At the r²SCAN-D4//ωB97X-D3(BJ) level, the gas-phase dissociative ionization e⁻ + Ta(OEt)3 → Ta(OEt)2⁺ + OEt + 2 e⁻ (remark: not checked against measurements; a ground state's spin is unsure; a structure keeps a stray imaginary mode) shows a minimum energy thermochemically required for the reaction at 0 K of 10.95 eV.
According to HSE06 on r²SCAN geometries, an O atom (neighbours In at 2.06 Å (which has 5 O), In at 2.11 Å (5 O), In at 2.11 Å (6 O); 2.98 Å from the defect) at an O vacancy holding one H (charge +1; as H on metal; the missing O was bonded to 4 In; nearest metals In at 2.1 Å, In at 2.2 Å, In at 2.3 Å, In at 2.6 Å and In at 3.5 Å) in amorphous InGaZnO_x (In/Ga/Zn molar ratio 10/1/1) (remark: such values missed their lab check; a learned potential made the glass) has a nuclear quadrupole coupling constant C_Q of ¹⁷O of 5.72 MHz and a η_Q of 0.64.
At the LAK on r²SCAN geometries level, an O atom (neighbours Ga at 1.86 Å (which has 4 O), Ga at 1.87 Å (4 O), Zn at 2.01 Å (4 O); 2.56 Å from the defect) at interstitial H (charge 0; as H on metal; nearest metals Zn at 1.7 Å, Zn at 2.0 Å, Ga at 3.0 Å, Ga at 3.1 Å and Ga at 3.1 Å) in amorphous Ga-Zn oxide (Ga:Zn = 1:1) (remark: a learned potential made the glass; this form is never the stable one in HSE06) shows a N_s↑ − N_s↓ in the atom's PAW sphere of 0.006 electrons and a p contribution to the atom's net spin in its projector augmented-wave (PAW) sphere of 0.087 electrons.
According to r²SCAN ΔSCF on r²SCAN+rVV10 geometries, a C atom (bonded to N and 2 C; one of 2 alike) of intact adsorbed benzotriazole on bare Si(100), with buckled dimers (p(2×2)) (coverage 0.85 per nm²) (remark: not checked against measurements) has an initial-state part of the C 1s shift (relative to C bonded to N and 2 C in gaseous benzotriazole, 1.38, 1.40 and 1.41 Å from its heavy neighbours) of 2.12 eV.
At the rev-vdW-DF2 level, the elementary step COOH* + * → CO2* + H* on θ-CuAl2(001) with Al termination (remark: this method missed its lab check) shows an E_TS − E_IS, with the adsorbed reactant as initial state of 0.84 eV.
According to DD-RSH-CAM, Cu replacing Be (Cu_{Be}) in wurtzite BeO in P6_3mc (remark: less sure for a partly filled d or f shell; the host's gap may be too wide; this method missed its lab check) has a (0/+1) donor level above the valence band of 1.87 eV, a (0/+1) donor level below the conduction band of 9.80 eV, a (−1/0) acceptor level above the valence band of 6.60 eV, a (−1/0) acceptor level below the conduction band of 5.07 eV, a (−3/−1) transition level above the valence band of 10.90 eV and a (−3/−1) transition level below the conduction band of 0.77 eV.
According to r²SCAN+rVV10, C replacing Zn (C_{Zn}) in zinc blende ZnTe has a closest carbon–zinc distance, charge state -2 of 1.92 angstrom, a C displacement from the ideal lattice site, charge state -2 of 2.57 angstrom, a closest carbon–zinc distance, charge state -3 of 1.92 angstrom and a C displacement from the ideal lattice site, charge state -3 of 2.61 angstrom.
At the harmonic transition-state theory on rev-vdW-DF2 level, the fragmentation of surface-bound SiCl3OH into surface-bound SiCl3 and OH on the silicon-terminated (10-11) face of MoSi2 in its hexagonal form (remark: this method missed its lab check on barriers) shows a log10(k_f/s⁻¹) at 200 °C of 4.5, a log10(k_f/s⁻¹) at 300 °C of 5.7, a log10(k_f/s⁻¹) at 400 °C of 6.6, a log10 of the reverse rate constant in s⁻¹ at 300 °C, per site at unit coverages of 3.3 and a log10 of the reactive sticking coefficient at 300 °C of -6.5.
At the r²SCAN+rVV10 level, the reaction 1/2 H2(g) → H(surface) on initially clean w-ZnO(10-10) with 11.9 × 10¹⁴ adsorbed H atoms/cm² (1.34 nm² cell) (remark: not checked against measurements) shows a mean reaction energy between zero coverage and this coverage of -0.28 eV and an avg. reaction energy, initial coverage 8.9 nm⁻², final coverage as stated of -0.18 eV.
According to DD-PBE0 on HSE06 geometries, La replacing Hf (La_{Hf}) in monoclinic HfO2 (charge 0, spin 1/2, about C1 symmetry, nucleus: Hf with 7 O at 2.03 to 2.22 Å, 3.12 Å from the atom with the most spin) has a spin density integrated over the atom's Voronoi cell of -0.004 electrons.
According to PBEsol, the Σ35 (513)[11-2] symmetric tilt grain boundary in CsCl-type IrAl (remark: not checked against measurements) has an interfacial energy of the grain boundary of 1.565 J m-2.
According to r²SCAN on r²SCAN+rVV10 geometries, a free-standing (100) film of 6 cation layers cut from rutile (P42/mnm) TiO2 (at +2% biaxial strain, bare) (remark: not checked against measurements) has an E_surf (mean of both faces, relative to the equally strained crystal) of 0.9 J m-2 and a vacuum-level difference ΔE_vac between the two sides (absolute value) of 0.00 eV.
According to ωB97M-V, the gas-phase reaction Pb(OtBu)4 → Pb(OH)(OtBu)3 + Me2C=CH2 has a magnitude of the imaginary frequency at the transition state of 1561 cm^-1, a breaking C-H bond length in the transition state of 1.295 angstrom, a breaking O-C bond length in the transition state of 2.118 angstrom and a TS O-H bond distance (bond being made) of 1.341 angstrom.
At the DD-PBE0 level, interstitial N2 in low-density a-InGaZnO4 (4.75 g/cm³) (at a site beside a void where it rests at charge 0 as an N2 molecule, with N bonded to no metal, and N bonded to no metal, Fermi level at the conduction band minimum, against N2 gas) (remark: a learned potential made the glass; not checked against measurements; without dispersion; one site in one model) shows a formation energy in charge state 0 of -0.04 eV.
At the r²SCAN + T-matrix and Boltzmann transport level, Au on Al's site in wurtzite AlN in P63mc (charge -2, no free-carrier scattering, 1e20 defects/cm³, averaged over directions) (remark: this method missed its lab check on dopants that give free carriers; the defect's scattering is probably a little low; may not be converged in the phonon mesh; rough, as an atom is too loosely held to be harmonic) shows a lattice thermal conductivity (LTC) at T = 200 K of 154 W/mK, a lattice thermal conductivity (LTC) at T = 400 K of 102 W/mK and a lattice thermal conductivity (LTC) at T = 600 K of 75.5 W/mK.
According to LAK on r²SCAN geometries, a Zn atom (bonded to 4 O at 1.92 to 2.02 Å) in amorphous InGaZnO_x (In/Ga/Zn molar ratio 4/2/3) (defect-free, quenched sample 1) (remark: such values missed their lab check; a learned potential made the glass; the sign means little, as η is near 1) has a C_Q(⁶⁷Zn) of 6.0 MHz.
At the r²SCAN-D4//ωB97X-D3(BJ) level, the gas-phase protolysis Ir(acac)(cod) + HCl → Ir(cod)Cl + Hacac (Hacac: acetylacetone (enol), acac: acetylacetonate, cod: 1,5-cyclooctadiene) (remark: the same calculation in ωB97M-V missed its lab check on activation energies; the saddle lies below the separated products) shows an activation enthalpy ΔH‡ at 298 K for the singlet pathway from isolated reactants of 24.2 kJ mol⁻¹.
At the r²SCAN+rVV10 level, Ru/1H-MoSe2 monolayer with one upper-face Se monovacancy (one Ru atom, no substrate) (at the transition state for passing through) shows a height above the mid-plane of the sheet of -0.93 angstrom, a QTAIM charge of Ru of -0.03 e, a Hirshfeld atomic spin moment, Ru of 0.37 μ_B, a total spin moment M_tot of 0 μ_B, a closest Ru–Mo distance of 2.15 angstrom and a closest Ru–Se distance of 2.36 angstrom.
According to PBE0-D3(BJ)//ωB97X-D3(BJ), gaseous PH2F (name: fluorophosphine) (remark: not checked against measurements) has an adiabatic ionisation energy of 9.85 eV.
According to RPBE//rev-vdW-DF2, the elementary step NH3* + * → NH2* + H* on Ru(0001) (remark: not checked against measurements) has a reaction energy E_rxn, non-interacting separate adsorbates of -0.01 eV.
At the transition-state theory with Eckart tunneling on PW6B95-D3(BJ)//ωB97X-D3(BJ) level, the gas-phase formation of Cu(SiH3) and HI from CuI and SiH4 by silylation (remark: not checked against measurements) shows a log10 of the bimolecular rate constant in cm³/(molecule·s) at 100 °C (high-pressure limit) of -23.6, a log10 of the bimolecular rate constant in cm³/(molecule·s) at 200 °C (high-pressure limit) of -20.8, a log10 of the bimolecular rate constant in cm³/(molecule·s) at 300 °C (high-pressure limit) of -19.1 and a log10 of the bimolecular rate constant in cm³/(molecule·s) at 400 °C (high-pressure limit) of -17.9.
At the optB88-vdW//rev-vdW-DF2 level, the formation of SiH3SiH2SiH2* and HCl* from Si3H8* and Cl* on the Si-terminated (011) facet of PtSi (unit cell with b < a < c) (remark: not checked against measurements) shows a reaction energy E_rxn, non-interacting separate adsorbates of 0.62 eV.
At the PBEsol level, GaAs in F-43m (in biaxial tension in (100), equal strains in the plane, free along its normal) (remark: not checked against measurements) shows an ideal biaxial strength (first maximum of the true stress) of 9.26 GPa and an engineering strain at the ideal biaxial strength of 16 %.
At the ωB97M-V//ωB97X-D3(BJ) level, dissociative electron ionisation of an isolated CFCl3 molecule giving neutral CCl3, F⁺ and 2 outgoing electrons shows a minimum energy thermochemically required for the reaction at 0 K of 21.97 eV.